Calculated properties

When La$_2$NiP$_2$ [I4/mmm] (biaxial ε$_∥$ = +3%, (100) plane) is calculated with HSE12s, the density of states within about 0.2 eV of the Fermi level is 0.127 states/eV per atom, the energy relative to the unstrained cell is 17.62 meV/atom and the mean in-plane stress, positive in tension is 3.681 GPa.
When NaAuCdSiS₂Se₂ [P1, no. 1] is calculated with DFT (r2SCAN), the calculated smallest direct gap is 2.266 eV.